DFT results

1. Ag<sub>3</sub>Cu<sub>3</sub>Sn<sub>2</sub> (No. 160), pressure: 3 GPa: GGA-PBEsol mean density of states in a window of roughly ±0.2 eV centred on E<sub>F</sub> 0.216 states/eV per atom
2. Y6Rh2Al5SnGe4 (Amm2): HSE06 hybrid DFT formation energy -1.0 eV per atom
3. Rb<sub>2</sub>TiClBr<sub>5</sub> (No. 107): GGA-PBEsol bulk elastic modulus 13 GPa
4. Sc<sub>3</sub>Ir<sub>4</sub>Zn (No. 166): PET-OMat-S (machine-learned potential) formation energy -0.8 eV per atom
5. CrS (P63/mmc), +1.2% biaxial strain in the (0001) plane: WC mean density of states in a window of roughly ±0.2 eV centred on E<sub>F</sub> 0.685 states/eV per atom, Fermi velocity averaged over the Fermi surface 3.136 10⁵ m/s, maximum spin magnetic moment on a single atom 2.407 Bohr magnetons [experiment: unstrained CrS (monoclinic, C2/c): ordered moment = 3.4 μB (for Cr, neutron diffraction)]
6. Hf3Pd (Pm-3n): GGA-PBEsol volume per atom 19 Å^3/atom
7. Xe (No. 229): rVV10 photon energy at which the absorption coefficient reaches 10 μm⁻¹ 6.533 eV, R(589 nm) 6.668 %, RI at 589 nm 1.696, 589 nm extinction coefficient 0.000, RI at 193 nm 2.176, 193 nm extinction coefficient 0.139 [experiment: Xe (solid, Fm-3m): refractive index = 1.49 (at 488 nm, 60 K)]
8. ZrTi<sub>2</sub>MoZn<sub>2</sub> (No. 65), ε_[001] = +3%, uniaxial: GGA-PBEsol calculated band-gap energy 0.0 eV
9. Rb<sub>2</sub>MoWCl<sub>12</sub> (No. 166), biaxial ε<sub>∥</sub> = +4.5%, (0001) plane: HSE06 hybrid DFT magnetic moment per atom 0.0 μB per atom
10. C10H8BrP3O2 (P21/m): r2SCAN+rVV10 (remark: doubtful: it includes the strain energy of another functional's geometry) formation energy -0.2 eV per atom
11. Ta5Rh (Cmmm), +3% uniaxial strain along [100]: GGA-PBEsol (remark: doubtful: the average over energy may be far from the value at the Fermi level itself, and can even change the other way) mean density of states in a window of roughly ±0.2 eV centred on E<sub>F</sub> 0.694 states/eV per atom
12. Pb<sub>3</sub>HfMn<sub>2</sub>O<sub>9</sub> (No. 164): GGA-PBEsol magnetic moment per atom 0.0 μB per atom
13. CaMg<sub>2</sub>S<sub>3</sub> (No. 71): r2SCAN meta-GGA volume per atom 19 Å^3/atom
14. RbNaRhF<sub>6</sub> (No. 149): GGA-PBEsol calculated band-gap energy 0.0 eV
15. SbIn<sub>3</sub>Se<sub>6</sub> (No. 11): GGA-PBEsol formation energy -0.4 eV per atom
16. Hf<sub>2</sub>TiO<sub>5</sub> (No. 36): GGA-PBEsol mean density of states in a window of roughly ±0.4 eV centred on E<sub>F</sub> 0.385 states/eV per atom, spin polarization ratio near the Fermi energy 40.96 %, maximum spin magnetic moment on a single atom 1.109 Bohr magnetons